DFT results

| Compound | Space group | Case | Functional | Result |
|---|---|---|---|---|
| Cu2AgSnP7 | P-1 | - | AMSET without the carriers' screening of phonons (r2SCAN's bands fitted to HSE06's, with spin-orbit coupling) | Seebeck coefficient calculated with AMSET at 600 K and an electron concentration of 10¹⁹ cm⁻³ -393 uV/K; Fröhlich scattering rate for electrons in the pristine material at 600 K 16.0 per ps; fraction of electron scattering due to polar phonons in the pure crystal at 600 K 84 %; electrical conductivity at an electron concentration of 10¹⁹ cm⁻³ and 600 K (AMSET) 213 S/cm |
| PbSn2GeTe4 | No. 8 | temperature: 600, bands: hse06, carriers: electrons, doping: 19 | AMSET without the carriers' screening of phonons (r2SCAN's bands fitted to HSE06's, with spin-orbit coupling) | Seebeck coefficient calculated with AMSET at 600 K and an electron concentration of 10¹⁹ cm⁻³ -272 uV/K; maximum n-type power factor at 600 K (AMSET) 32.2 μW/(cm K²); (S²σ)_max along the best-performing axis (n-type, T = 600 K, AMSET) 36.3 μW/(cm K²); thermoelectric power factor (PF) anisotropy ratio, best/worst axis, with electron doping optimised for the best axis (AMSET, T = 600 K) 1.2; peak n-type ZT at 600 K with an assumed lattice thermal conductivity 1.07 |
| KPbLaSn2Te5 | No. 160 | temperature: 600, bands: hse06, carriers: electrons, doping: 19 | AMSET without the carriers' screening of phonons (r2SCAN's bands fitted to HSE06's, with spin-orbit coupling) | Seebeck coefficient calculated with AMSET at 600 K and an electron concentration of 10¹⁹ cm⁻³ -324 uV/K; maximum n-type power factor at 600 K (AMSET) 8.1 μW/(cm K²); (S²σ)_max along the best-performing axis (n-type, T = 600 K, AMSET) 12.2 μW/(cm K²); thermoelectric power factor (PF) anisotropy ratio, best/worst axis, with electron doping optimised for the best axis (AMSET, T = 600 K) 480.2; peak n-type ZT at 600 K with an assumed lattice thermal conductivity 0.32 |
| Mg3SbAs | No. 156 | temperature: 600, bands: hse06, carriers: electrons, doping: 19 | AMSET without the carriers' screening of phonons (r2SCAN's bands fitted to HSE06's, with spin-orbit coupling) | Seebeck coefficient calculated with AMSET at 600 K and an electron concentration of 10¹⁹ cm⁻³ -376 uV/K; maximum n-type power factor at 600 K (AMSET) 29.9 μW/(cm K²); (S²σ)_max along the best-performing axis (n-type, T = 600 K, AMSET) 35.9 μW/(cm K²); thermoelectric power factor (PF) anisotropy ratio, best/worst axis, with electron doping optimised for the best axis (AMSET, T = 600 K) 2.1; peak n-type ZT at 600 K with an assumed lattice thermal conductivity 0.92 |
| MgZnTe3 | Pnma | temperature: 600, bands: hse06, carriers: electrons, doping: 19 | AMSET without the carriers' screening of phonons (r2SCAN's bands fitted to HSE06's, with spin-orbit coupling) | Seebeck coefficient calculated with AMSET at 600 K and an electron concentration of 10¹⁹ cm⁻³ -384 uV/K; maximum n-type power factor at 600 K (AMSET) 13.6 μW/(cm K²); (S²σ)_max along the best-performing axis (n-type, T = 600 K, AMSET) 17.1 μW/(cm K²); thermoelectric power factor (PF) anisotropy ratio, best/worst axis, with electron doping optimised for the best axis (AMSET, T = 600 K) 2.0; peak n-type ZT at 600 K with an assumed lattice thermal conductivity 0.59 |
| alpha-SnSe | - | temperature: 600, bands: hse06, carriers: electrons, doping: 19 | AMSET without the carriers' screening of phonons (r2SCAN's bands fitted to HSE06's, with spin-orbit coupling) | Seebeck coefficient calculated with AMSET at 600 K and an electron concentration of 10¹⁹ cm⁻³ -209 uV/K; maximum n-type power factor at 600 K (AMSET) 12.9 μW/(cm K²); (S²σ)_max along the best-performing axis (n-type, T = 600 K, AMSET) 16.0 μW/(cm K²); thermoelectric power factor (PF) anisotropy ratio, best/worst axis, with electron doping optimised for the best axis (AMSET, T = 600 K) 1.8; peak n-type ZT at 600 K with an assumed lattice thermal conductivity 0.51 |
| ordered HgW1.5Mo0.5Se3S | No. 164 | temperature: 600, bands: hse06, carriers: electrons, doping: 19 | AMSET without the carriers' screening of phonons (r2SCAN's bands fitted to HSE06's, with spin-orbit coupling) | Seebeck coefficient calculated with AMSET at 600 K and an electron concentration of 10¹⁹ cm⁻³ -488 uV/K |
| Sb2Te3 | No. 12 | - | AMSET without the carriers' screening of phonons (r2SCAN's bands fitted to HSE06's, with spin-orbit coupling) | Seebeck coefficient calculated with AMSET at 600 K and an electron concentration of 10¹⁹ cm⁻³ -314 uV/K; Fröhlich scattering rate for electrons in the pristine material at 600 K 59.4 per ps; fraction of electron scattering due to polar phonons in the pure crystal at 600 K 90 %; electrical conductivity at an electron concentration of 10¹⁹ cm⁻³ and 600 K (AMSET) 181 S/cm |
| hexagonal perovskite BaNiO3 | - | temperature: 600, bands: hse06, carriers: electrons, doping: 19 | AMSET without the carriers' screening of phonons (r2SCAN's bands fitted to HSE06's, with spin-orbit coupling) | Seebeck coefficient calculated with AMSET at 600 K and an electron concentration of 10¹⁹ cm⁻³ -588 uV/K; maximum n-type power factor at 600 K (AMSET) 3.7 μW/(cm K²); (S²σ)_max along the best-performing axis (n-type, T = 600 K, AMSET) 7.2 μW/(cm K²); thermoelectric power factor (PF) anisotropy ratio, best/worst axis, with electron doping optimised for the best axis (AMSET, T = 600 K) 3.6; peak n-type ZT at 600 K with an assumed lattice thermal conductivity 0.21 |
| ScSiTe3 | No. 148 | temperature: 600, bands: hse06, carriers: electrons, doping: 19 | AMSET without the carriers' screening of phonons (r2SCAN's bands fitted to HSE06's, with spin-orbit coupling) | Seebeck coefficient calculated with AMSET at 600 K and an electron concentration of 10¹⁹ cm⁻³ -460 uV/K; maximum n-type power factor at 600 K (AMSET) 21.0 μW/(cm K²); (S²σ)_max along the best-performing axis (n-type, T = 600 K, AMSET) 31.4 μW/(cm K²); thermoelectric power factor (PF) anisotropy ratio, best/worst axis, with electron doping optimised for the best axis (AMSET, T = 600 K) 631.3; peak n-type ZT at 600 K with an assumed lattice thermal conductivity 0.86 |
| ordered In0.5Ga0.5Te | No. 8 | - | AMSET without the carriers' screening of phonons (r2SCAN's bands fitted to HSE06's, with spin-orbit coupling) | Seebeck coefficient calculated with AMSET at 600 K and an electron concentration of 10¹⁹ cm⁻³ -346 uV/K; Fröhlich scattering rate for electrons in the pristine material at 600 K 60.8 per ps; fraction of electron scattering due to polar phonons in the pure crystal at 600 K 79 %; electrical conductivity at an electron concentration of 10¹⁹ cm⁻³ and 600 K (AMSET) 104 S/cm |
| Au3TaTe4 | No. 215 | temperature: 600, bands: hse06, carriers: electrons, doping: 19 | AMSET without the carriers' screening of phonons (r2SCAN's bands fitted to HSE06's, with spin-orbit coupling) | Seebeck coefficient calculated with AMSET at 600 K and an electron concentration of 10¹⁹ cm⁻³ -603 uV/K; maximum n-type power factor at 600 K (AMSET) 25.6 μW/(cm K²); (S²σ)_max along the best-performing axis (n-type, T = 600 K, AMSET) 25.6 μW/(cm K²); thermoelectric power factor (PF) anisotropy ratio, best/worst axis, with electron doping optimised for the best axis (AMSET, T = 600 K) 1.0; peak n-type ZT at 600 K with an assumed lattice thermal conductivity 1.10 |
| HfSnSe3 | No. 62 | temperature: 600, bands: hse06, carriers: electrons, doping: 19 | AMSET without the carriers' screening of phonons (r2SCAN's bands fitted to HSE06's, with spin-orbit coupling) | Seebeck coefficient calculated with AMSET at 600 K and an electron concentration of 10¹⁹ cm⁻³ -450 uV/K; maximum n-type power factor at 600 K (AMSET) 11.5 μW/(cm K²); (S²σ)_max along the best-performing axis (n-type, T = 600 K, AMSET) 34.0 μW/(cm K²); thermoelectric power factor (PF) anisotropy ratio, best/worst axis, with electron doping optimised for the best axis (AMSET, T = 600 K) 257.7; peak n-type ZT at 600 K with an assumed lattice thermal conductivity 0.52 |
| YScTe2Se2 | P21/c | temperature: 600, bands: hse06, carriers: electrons, doping: 19 | AMSET without the carriers' screening of phonons (r2SCAN's bands fitted to HSE06's, with spin-orbit coupling) | Seebeck coefficient calculated with AMSET at 600 K and an electron concentration of 10¹⁹ cm⁻³ -432 uV/K |
| Na2AuSb | No. 63 | temperature: 600, bands: hse06, carriers: electrons, doping: 19 | AMSET without the carriers' screening of phonons (r2SCAN's bands fitted to HSE06's, with spin-orbit coupling) | Seebeck coefficient calculated with AMSET at 600 K and an electron concentration of 10¹⁹ cm⁻³ -296 uV/K; maximum n-type power factor at 600 K (AMSET) 19.4 μW/(cm K²); (S²σ)_max along the best-performing axis (n-type, T = 600 K, AMSET) 44.1 μW/(cm K²); thermoelectric power factor (PF) anisotropy ratio, best/worst axis, with electron doping optimised for the best axis (AMSET, T = 600 K) 7.0; peak n-type ZT at 600 K with an assumed lattice thermal conductivity 0.68 |
| Ga2Te5 | No. 87 | temperature: 600, bands: hse06, carriers: electrons, doping: 19 | AMSET without the carriers' screening of phonons (r2SCAN's bands fitted to HSE06's, with spin-orbit coupling) | Seebeck coefficient calculated with AMSET at 600 K and an electron concentration of 10¹⁹ cm⁻³ -355 uV/K; maximum n-type power factor at 600 K (AMSET) 31.3 μW/(cm K²); (S²σ)_max along the best-performing axis (n-type, T = 600 K, AMSET) 42.4 μW/(cm K²); thermoelectric power factor (PF) anisotropy ratio, best/worst axis, with electron doping optimised for the best axis (AMSET, T = 600 K) 1.6; peak n-type ZT at 600 K with an assumed lattice thermal conductivity 1.07 |
| HgSe2 | No. 152 | temperature: 600, bands: hse06, carriers: electrons, doping: 19 | AMSET without the carriers' screening of phonons (r2SCAN's bands fitted to HSE06's, with spin-orbit coupling) | Seebeck coefficient calculated with AMSET at 600 K and an electron concentration of 10¹⁹ cm⁻³ -488 uV/K; maximum n-type power factor at 600 K (AMSET) 15.0 μW/(cm K²); (S²σ)_max along the best-performing axis (n-type, T = 600 K, AMSET) 17.9 μW/(cm K²); thermoelectric power factor (PF) anisotropy ratio, best/worst axis, with electron doping optimised for the best axis (AMSET, T = 600 K) 1.9; peak n-type ZT at 600 K with an assumed lattice thermal conductivity 0.64 |
| CuAu2NbTeSe3 | No. 8 | temperature: 600, bands: hse06, carriers: electrons, doping: 19 | AMSET without the carriers' screening of phonons (r2SCAN's bands fitted to HSE06's, with spin-orbit coupling) | Seebeck coefficient calculated with AMSET at 600 K and an electron concentration of 10¹⁹ cm⁻³ -499 uV/K; maximum n-type power factor at 600 K (AMSET) 22.1 μW/(cm K²); (S²σ)_max along the best-performing axis (n-type, T = 600 K, AMSET) 39.1 μW/(cm K²); thermoelectric power factor (PF) anisotropy ratio, best/worst axis, with electron doping optimised for the best axis (AMSET, T = 600 K) 3.3; peak n-type ZT at 600 K with an assumed lattice thermal conductivity 0.94 |
| CsKIn2Sb8 | Pmn21 | - | AMSET without the carriers' screening of phonons (r2SCAN's bands fitted to HSE06's, with spin-orbit coupling) | Seebeck coefficient calculated with AMSET at 600 K and an electron concentration of 10¹⁹ cm⁻³ -248 uV/K; Fröhlich scattering rate for electrons in the pristine material at 600 K 43.3 per ps |
| PbZrS3 | No. 62 | temperature: 600, bands: hse06, carriers: electrons, doping: 19 | AMSET without the carriers' screening of phonons (r2SCAN's bands fitted to HSE06's, with spin-orbit coupling) | Seebeck coefficient calculated with AMSET at 600 K and an electron concentration of 10¹⁹ cm⁻³ -317 uV/K; maximum n-type power factor at 600 K (AMSET) 12.7 μW/(cm K²); (S²σ)_max along the best-performing axis (n-type, T = 600 K, AMSET) 21.1 μW/(cm K²); thermoelectric power factor (PF) anisotropy ratio, best/worst axis, with electron doping optimised for the best axis (AMSET, T = 600 K) 3.0; peak n-type ZT at 600 K with an assumed lattice thermal conductivity 0.38 |
| SrZn2As2 | P-3m1 | temperature: 600, bands: hse06, carriers: electrons, doping: 19 | AMSET without the carriers' screening of phonons (r2SCAN's bands fitted to HSE06's, with spin-orbit coupling) | Seebeck coefficient calculated with AMSET at 600 K and an electron concentration of 10¹⁹ cm⁻³ -309 uV/K; maximum n-type power factor at 600 K (AMSET) 26.4 μW/(cm K²); (S²σ)_max along the best-performing axis (n-type, T = 600 K, AMSET) 37.3 μW/(cm K²); thermoelectric power factor (PF) anisotropy ratio, best/worst axis, with electron doping optimised for the best axis (AMSET, T = 600 K) 7.2; peak n-type ZT at 600 K with an assumed lattice thermal conductivity 0.75 |
| Tl2SiTe2Se | No. 14 | temperature: 600, bands: hse06, carriers: electrons, doping: 19 | AMSET without the carriers' screening of phonons (r2SCAN's bands fitted to HSE06's, with spin-orbit coupling) | Seebeck coefficient calculated with AMSET at 600 K and an electron concentration of 10¹⁹ cm⁻³ -362 uV/K; maximum n-type power factor at 600 K (AMSET) 6.1 μW/(cm K²); (S²σ)_max along the best-performing axis (n-type, T = 600 K, AMSET) 12.4 μW/(cm K²); thermoelectric power factor (PF) anisotropy ratio, best/worst axis, with electron doping optimised for the best axis (AMSET, T = 600 K) 4.3; peak n-type ZT at 600 K with an assumed lattice thermal conductivity 0.31 |
| Sr2Sn | Pnma | temperature: 600, bands: hse06, carriers: electrons, doping: 19 | AMSET without the carriers' screening of phonons (r2SCAN's bands fitted to HSE06's, with spin-orbit coupling) | Seebeck coefficient calculated with AMSET at 600 K and an electron concentration of 10¹⁹ cm⁻³ -269 uV/K; maximum n-type power factor at 600 K (AMSET) 13.3 μW/(cm K²); (S²σ)_max along the best-performing axis (n-type, T = 600 K, AMSET) 16.4 μW/(cm K²); thermoelectric power factor (PF) anisotropy ratio, best/worst axis, with electron doping optimised for the best axis (AMSET, T = 600 K) 2.0; peak n-type ZT at 600 K with an assumed lattice thermal conductivity 0.45 |
| Cu3Au3Ta2Te8 | R3m | temperature: 600, bands: hse06, carriers: electrons, doping: 19 | AMSET without the carriers' screening of phonons (r2SCAN's bands fitted to HSE06's, with spin-orbit coupling) | Seebeck coefficient calculated with AMSET at 600 K and an electron concentration of 10¹⁹ cm⁻³ -499 uV/K |